{"compound": "α-cristobalite SiO2(101) with 4.9 single silanols per nm²", "system": "reaction O-BH2* + O3 → O-BH(OOOH)* (oxidant's insertion; following O-H* + BH3 → O-BH2* + H2; the grafted B is bonded to one O of the surface), 1.63 nm² cell", "method": "rev-vdW-DF2//r2SCAN+rVV10", "remark": "not checked against measurements", "E_ads before reaction (negative = bound) [eV]": -0.29, "reaction energy relative to the separated reactants [eV]": -3.97}
{"compound": "slab of Ge(111) whose top-layer atoms are each capped with one H", "system": "etch step (*Ge)3GeCl + HCl(g) → (*Ge)2GeCl2 + *GeH (HCl breaking the Ge-Ge back bond), simulation cell of 1.25 nm²", "method": "rev-vdW-DF2//r2SCAN+rVV10", "remark": "not checked against measurements", "adsorption energy E_ads before reaction (negative = exothermic) [eV]": -0.23, "reaction energy from separated reactants to product [eV]": 0.48}
{"compound": "amorphous Si3N4 functionalized with NH2 (4.3/nm²) and NH (4.3/nm²)", "system": "etch step (*N)3Si(OH) + H2O(g) → (*N)2Si(OH)2 + *NH (H2O breaking the Si-N back bond, with a neighbouring group of the surface as the proton's relay), at the silicon atom that originally has one 1.65 Å Si-O bond and 1.73, 1.78 and 1.79 Å Si-N bonds, losing the 1.73 Å bond, 1.16 nm² per cell", "method": "HSE06-D3(BJ)//r2SCAN+rVV10", "remark": "not checked against measurements; one patch of a glass that a learned potential made; one site of one small amorphous model; the surface is metastable, as it has a lower form", "adsorption energy E_ads before reaction (negative = exothermic) [eV]": -0.81, "reaction energy at the most favourable site found (product relative to separated reactants) [eV]": -1.61}
{"compound": "clean Si(100) with a buckled-dimer p(2×2) reconstruction", "system": "reaction AlCl3 → AlCl2* + Cl* (dissociative adsorption), in-plane supercell area of 1.18 nm²", "method": "rev-vdW-DF2//r2SCAN+rVV10", "remark": "not checked against measurements", "adsorption energy E_ads of the reactant (negative = exothermic) [eV]": -2.07, "reaction energy relative to the separated reactants [eV]": -1.94, "ΔE from the isolated reactants to the product at the lowest-energy site found [eV]": -2.15}